Simulation summary

We ran DFT-r2SCAN on V2GeC MAX phase and found that its volume is 12 Å³ per atom.